DFT results

RPBE run on rock-salt TiN (space group Fm-3m), O migration by the interstitial mechanism, path: the lowest for long-range travel (remark: not checked against measurements) finished: migration barrier = 1.08 eV, migration volume (positive if pressure raises the barrier) = 0.9 Å³, slope of the migration barrier with tensile biaxial strain in the (001) plane = -22 meV/%, slope of the migration barrier with tensile strain under uniaxial stress along [100] = -9 meV/%
DD-RSH-CAM run on boron nitride (BN) (space group F-43m), Zr dopant on a B site (remark: not converged with the cell's size; less sure for a partly filled d or f shell; this method missed its lab check) finished: transition level above valence band (+1/0) = 5.16 eV, transition level below conduction band (+1/0) = 1.38 eV
harmonic transition-state theory on RPBE//rev-vdW-DF2 run on the reaction SiIOH* → OH* + SiI* on Si-terminated tetragonal WSi2(112) finished: log10 of the forward rate constant in s⁻¹ (200 °C) = 8.0, log10 of the forward rate constant in s⁻¹ (300 °C) = 8.7, log10 of the forward rate constant in s⁻¹ (400 °C) = 9.3, log10 of the backward rate constant in s⁻¹ (300 °C, per site at unit coverages) = 5.6
CCSD(T)//PBE0-D3(BJ) run on gas-phase reaction SbMe2(OH) → SbMe2 + OH (remark: not checked against measurements) finished: bond dissociation enthalpy at 298 K = 345.8 kJ/mol
rev-vdW-DF2 run on Mg_Si defect in the topmost plane of the Si-terminated (10-12) surface of NbSi2 finished: height of Mg above the clean surface's top atoms = 0.63 Å, displacement of Mg from the lattice site = 0.70 Å, distance from Mg to the nearest Si = 2.87 Å, distance from Mg to the nearest Nb = 2.89 Å, Bader charge of Mg = 0.95 e, largest displacement of a host atom = 0.07 Å
r2SCAN molecular dynamics run on 1L-MoS2, one impact of a neutral 15 eV Ar atom, incident along the normal, on a line that passes 1.44 Å from S at the top and 1.89 Å from S at the top, slab at 0 K (remark: not checked against measurements; one trajectory, not a mean) finished: kinetic energy of the reflected Ar = 5.76 eV, share of its energy that the reflected Ar keeps = 38.4 %, exit angle of the reflected Ar (from the normal) = 4 degrees, scattering angle of the reflected Ar (from its incident direction) = 176 degrees
TASK run on C DB backed by three Si atoms near the 4H-SiC(0001)/Al2O3 interface, 1.1 Å into the 4H-SiC from interface 2, the C face, (000-1), of 4H-SiC against Al2O3 (remark: one site in one model; the same calculation in HSE06 failed its lab check) finished: transition level above valence band of 4H-SiC (0/-1) = 0.77 eV
r2SCAN+rVV10//rev-vdW-DF2 run on the reaction SiI* + H* → HI* + Si* on Si-terminated TaSi2(10-12) (remark: the same calculation in rev-vdW-DF2 missed its lab check; the saddle is mainly another motion than the bond's breaking) finished: activation barrier from the separately adsorbed reactants = 2.10 eV